DFT results

LDA predicts that Hf₀.₅Zr₀.₅O₂:Gd (Pca2₁, 6.25% cation-site substitution, 1.56% of O sites vacant for charge balance) (clamped to the polar phase's (111) plane at -1% biaxial strain, in its own lowest orientation, one quasi-random Hf15Zr15Gd2O63 cell) (remark: not checked against measurements) has a shortest cell edge in the pseudocubic setting of 5.000 angstrom, a bpc (apc ≤ bpc ≤ cpc) of 5.038 angstrom and a longest cell edge in the pseudocubic setting of 5.184 angstrom.
HSE06 gives the P21/c monoclinic phase of ZrO₂ with Sn dopants occupying 18.8% of cation sites (stress-free, one quasi-random Zr26Sn6O64 cell) (remark: not checked against measurements) a shortest cell edge in the pseudocubic setting of 5.132 angstrom, a bpc (apc ≤ bpc ≤ cpc) of 5.149 angstrom and a longest cell edge in the pseudocubic setting of 5.384 angstrom.
PBEsol predicts that tetragonal (P42/nmc) HfO2 with Zr on 50% of the cation sites, with the dopants filling adjacent cation planes in turn, normal to the polar phase's a axis (stress-free, Hf16Zr16O64 cell) has a shortest cell edge in the pseudocubic setting of 5.057 angstrom, a bpc (apc ≤ bpc ≤ cpc) of 5.057 angstrom and a longest cell edge in the pseudocubic setting of 5.173 angstrom.
PBEsol gives Y,Nb co-doped antipolar orthorhombic Pbca Hf₀.₅Zr₀.₅O₂ with 12.5% Y and 12.5% Nb on the cation sites (stress-free, one quasi-random Hf12Zr12Y4Nb4O64 cell) (remark: not checked against measurements) a shortest cell edge in the pseudocubic setting of 5.022 angstrom, a bpc (apc ≤ bpc ≤ cpc) of 5.079 angstrom and a longest cell edge in the pseudocubic setting of 5.241 angstrom.
HSE06 predicts that monoclinic (P21/c) ZrO2 with Lu on 12.5% of the cation sites and Nb on 12.5% of the cation sites (stress-free, one quasi-random Zr24Lu4Nb4O64 cell) (remark: not checked against measurements) has a shortest cell edge in the pseudocubic setting of 5.150 angstrom, a bpc (apc ≤ bpc ≤ cpc) of 5.196 angstrom and a longest cell edge in the pseudocubic setting of 5.333 angstrom.
r²SCAN+rVV10 gives antipolar orthorhombic (Pbca) Hf₀.₅Zr₀.₅O₂ doped with 6.25 cat.% Ti (clamped to the polar phase's (001) plane at -3% biaxial strain, in its own lowest orientation, one quasi-random Hf15Zr15Ti2O64 cell) (remark: not checked against measurements) a shortest cell edge in the pseudocubic setting of 4.868 angstrom, a bpc (apc ≤ bpc ≤ cpc) of 5.086 angstrom and a longest cell edge in the pseudocubic setting of 5.262 angstrom.
r²SCAN+rVV10 predicts that cation–anion co-doped tetragonal Hf₀.₅Zr₀.₅O₂ (P42/nmc) with La on 6.25% of cation sites and F on 3.12% of anion sites (stress-free, one quasi-random Hf15Zr15La2O62F2 cell) (remark: not checked against measurements) has a shortest cell edge in the pseudocubic setting of 5.103 angstrom, a bpc (apc ≤ bpc ≤ cpc) of 5.122 angstrom and a longest cell edge in the pseudocubic setting of 5.219 angstrom.
LDA gives monoclinic (P21/c) Hf0.25Zr0.75O2 with Gd on 12.5% of the cation sites and compensating vacancies on 3.12% of the O sites (stress-free, one quasi-random Zr21Hf7Gd4O62 cell) (remark: not checked against measurements) a shortest cell edge in the pseudocubic setting of 5.130 angstrom, a bpc (apc ≤ bpc ≤ cpc) of 5.190 angstrom and a longest cell edge in the pseudocubic setting of 5.270 angstrom.
PBEsol gives charge-compensated Er-doped tetragonal HfO₂ (P42/nmc) with Er on 12.5% of cation sites and vacancies on 3.12% of O sites (stress-free, one quasi-random Hf28Er4O62 cell) (remark: not checked against measurements; the tetragonal cell is distorted, and is tetragonal only on average) a shortest cell edge in the pseudocubic setting of 5.096 angstrom, a bpc (apc ≤ bpc ≤ cpc) of 5.098 angstrom and a longest cell edge in the pseudocubic setting of 5.122 angstrom.
r2SCAN predicts that polar orthorhombic (Pca21) Hf0.5Zr0.5O2 with Y on 6.25% of the cation sites and compensating vacancies on 1.56% of the O sites (clamped to the polar phase's (001) plane at -1% biaxial strain, in its own lowest orientation, one quasi-random Hf15Zr15Y2O63 cell) (remark: not checked against measurements) has a shortest cell edge in the pseudocubic setting of 5.016 angstrom, a bpc (apc ≤ bpc ≤ cpc) of 5.139 angstrom and a longest cell edge in the pseudocubic setting of 5.225 angstrom.
r²SCAN+rVV10 gives Er-substituted m-phase Hf₀.₅Zr₀.₅O₂ (P21/c) with an Er cation fraction of 6.25% and a compensating O-vacancy fraction of 1.56% (clamped to the polar phase's (111) plane at +2% biaxial strain, in its own lowest orientation, one quasi-random Hf15Zr15Er2O63 cell) (remark: not checked against measurements) a shortest cell edge in the pseudocubic setting of 4.982 angstrom, a bpc (apc ≤ bpc ≤ cpc) of 5.133 angstrom and a longest cell edge in the pseudocubic setting of 5.326 angstrom.
PBEsol predicts that silicon-doped ZrO₂ in the polar Pca2_1 phase, Si on 6.25% of cation sites (clamped to the polar phase's (001) plane at +3% biaxial strain, in its own lowest orientation, one quasi-random Zr30Si2O64 cell) (remark: not checked against measurements; the best-oriented polar phase is strongly distorted) has a shortest cell edge in the pseudocubic setting of 4.955 angstrom, a bpc (apc ≤ bpc ≤ cpc) of 5.189 angstrom and a longest cell edge in the pseudocubic setting of 5.449 angstrom.